Simulation summary

[PET-MAD-S 1.6 (machine-learned potential)] Ga2InScN4 (P4/mmm): heat of formation = -0.5 eV/atom
[DFT (PBEsol)] Pt6PdFe2 (C2/m): heat of formation = -0.1 eV/atom
[LAK] SbAgSe2 (R-3m): heat of formation = -0.2 eV/atom [measured: SbAgSe2 (Fm-3m): formation enthalpy -91 kJ/mol (298 K, EMF)]
[r2SCAN meta-GGA] CoRuCaO6 (P-31m) (remark: doubtful: it includes the strain energy of another functional's geometry): heat of formation = -1.5 eV/atom
[DFT-LDA] CuSrOF (P4/nmm) (remark: doubtful: it includes the strain energy of another functional's geometry): heat of formation = -2.3 eV/atom
[AM05] La2OSeF2 (R-3m) (remark: doubtful: it includes the strain energy of another functional's geometry): heat of formation = -3.5 eV/atom
[HSE06 hybrid DFT] Zn4SrGe3 (P4/mmm): heat of formation = -0.2 eV/atom
[SevenNet-l3i5 (machine-learned potential)] Ni3FeBa2P8 (P-4m2): heat of formation = -0.7 eV/atom
[DFT (PBEsol)] VMn2Al5 (I4/mmm): heat of formation = -0.2 eV/atom
[HSE06+D3(BJ)] ReTa2S4Se2 (P3m1) (remark: doubtful: it includes the strain energy of another functional's geometry): heat of formation = -0.9 eV/atom
[PET-OMat-S (machine-learned potential)] Ga4P3N (Pm-3m): heat of formation = 0.2 eV/atom
[N12] ZrPo (P63/mmc): heat of formation = -0.3 eV/atom
[rev-vdW-DF2] Mn2MgC (R3m) (remark: doubtful: it includes the strain energy of another functional's geometry): heat of formation = 0.0 eV/atom
[SCAN] AuRuP (F-43m) (remark: doubtful: it includes the strain energy of another functional's geometry): heat of formation = 0.0 eV/atom
[r2SCAN meta-GGA] Mn2YC2 (I4/mmm), ferromagnetic configuration (remark: doubtful: it relaxed to a cell whose proportions differ from the given one's by over 8%): heat of formation = -0.2 eV/atom
[revTPSS] Ru2Cr (C2/m) (remark: doubtful: it includes the strain energy of another functional's geometry): heat of formation = 0.1 eV/atom
[AM05] LiLaSe2 (R-3m): heat of formation = -1.8 eV/atom
[r2SCAN+D3(BJ)] Hf2Ti2S5Se3 (Pm): heat of formation = -1.6 eV/atom
[r2SCAN meta-GGA] BaMg2AgSi (I4mm): heat of formation = -0.3 eV/atom
[optB86b-vdW] Be2Si2P3As (P1), ordered, space group P1, 58% unlike pairs (remark: doubtful: it includes the strain energy of another functional's geometry): heat of formation = -0.3 eV/atom
[DFT (PBEsol)] GaAg2ZnLa4 (R-3m), ordered, space group R-3m, 50% unlike pairs: heat of formation = -0.3 eV/atom
[DFT (PBEsol)] Rh3W (Pm-3m): heat of formation = -0.2 eV/atom
[HSE06 hybrid DFT] La2NOCl (P3m1) (remark: doubtful: it includes the strain energy of another functional's geometry): heat of formation = -2.6 eV/atom
[r2SCAN+rVV10] WNbHf4Se6Te6 (P1): heat of formation = -0.9 eV/atom